Simulation summary

In2GaAsSb2 (Imm2) by PBE (remark: doubtful) → Debye temperature from elastic constants 218.1 K
zinc metatitanate (Pna2$_1$, no. 33) by r2SCAN → Debye temperature from elastic constants 605.3 K
L12 AlCo$_3$ by PET-OMat-S (machine-learned potential) → Debye temperature from elastic constants 360.5 K
ordered In$_{0.8}$Ga$_{0.2}$Sb (Imm2, no. 44) by PET-MAD-S 1.6 (machine-learned potential) → Debye temperature from elastic constants 205.5 K
Cd6Hg2SeSTe6 (R3m) by Stillinger-Weber (force field) → Debye temperature from elastic constants 189.4 K
In$_2$SSe$_3$Zn$_2$ (P4/mmm, no. 123) by PET-OMat-S (machine-learned potential) → Debye temperature from elastic constants 256.4 K
Al$_2$GaInO$_6$ (R3, no. 146) by SevenNet-0 (machine-learned potential) → Debye temperature from elastic constants 600.3 K
Ge4Te3Se (R3m) by MACE-MPA-0 (machine-learned potential) → Debye temperature from elastic constants 177.0 K
Al4SnSiO10 (Amm2) by r2SCAN → Debye temperature from elastic constants 745.3 K
ordered Sr$_{0.75}$Ca$_{0.25}$Pb$_3$ (Im$\bar{3}$m, no. 229) by PET-OMAD-S (machine-learned potential) → Debye temperature from elastic constants 136.5 K
AlInO$_3$ (Cm, no. 8) by MACE-MPA-0 (machine-learned potential) → Debye temperature from elastic constants 395.2 K
GaInTe$_4$Zn (I$\bar{4}$, no. 82) by SevenNet-l3i5 (machine-learned potential) → Debye temperature from elastic constants 172.4 K